First-principles data

Formula	Space group	Case	Functional	Calculated E$_g$ [eV]
Sr$_2$ZnO$_3$	Pnma, no. 62	ε$_{biax}$ = +2% in the (100) plane, all other strains zero	PBEsol	2.47
FeRhAl2	P4/mmm	-	r²SCAN	0.00
NaCu2VSe4	P-42m	on the lattice of AgCu2VSe4	HSE06	1.75
ScAu$_4$Zn$_3$	P4/mmm, no. 123	-	HSE06	0.00
NbPd$_2$Al	P4/mmm, no. 123	-	MS-B86bl	0.00
InAlSe$_3$	C2/m, no. 12	at 3 GPa	r²SCAN0	2.20
GaB2P3	P3m1	+0.8% biaxial strain in the (0001) plane	HSE06	0.85
ordered Ba$_{0.5}$Sr$_{0.5}$TaO$_3$	P4/mmm, no. 123	-	r²SCAN	0.00
Ag$_2$CdGeS$_2$Te$_2$	Fmm2, no. 42	-	HSE06	0.51
IrIn$_2$	P4/mmm, no. 123	-	PBEsol	0.00
Z-phase TaCrN	P4/nmm	-	HISS	0.00
CaZrSb	P4/nmm, no. 129	-	PBEsol	0.00